First-principles data

Compound & Symmetry & Case & Method & Remark & Result & measured \\
\hline
YNbO4 & P2/c, monoclinic & - & r2SCAN meta-GGA & without LO-TO splitting & maximum zone-center phonon frequency (no LO-TO splitting) 805 cm^-1 & YNbO4 (M fergusonite (monoclinic), C2/c): highest zone-centre phonon 832 cm⁻¹ (Raman-active modes only, Raman spectroscopy) \\
ilmenite-type LiNbO3 & R-3, rhombohedral & - & HSE06@PBE & - & calculated Eg 5.90 eV & LiNbO3 (R3c): optical gap 3.72 eV (single crystal, nominally pure, congruent composition (Li-deficient), optical transmission edge) \\
BiFeO3 & R3c, rhombohedral & - & DFT (PBE) & not the ground state; doubtful: it includes the strain energy of another functional's geometry & E − E(C2/m) -9.54 meV atom⁻¹ & - \\
CdGeAs2 & Aem2, orthorhombic & -0.8% biaxial strain in the (100) plane & r²SCAN+rVV10 & - & calculated Eg 0.00 eV & unstrained CdGeAs2 (chalcopyrite, I-42d): band gap 0.53 eV (298 K) \\